gas-phase ligand-exchange reaction SnH$_2$Cl$_2$ + AlH$_3$ → SnH$_3$Cl + AlH$_2$Cl | ωB97X-D3(BJ) | Sn-H distance (new bond, first product) 1.70 angstrom | Mayer bond index for the Sn-H bond formed in the first product 0.94 | net atomic charge of Sn in the first product by Hirshfeld partitioning 0.45 e | r(Al–Cl) for the bond formed in the second product 2.10 angstrom | MBO(Al–Cl) for the new bond in the second product 1.18 | q(Al) (Hirshfeld, second product) 0.52 e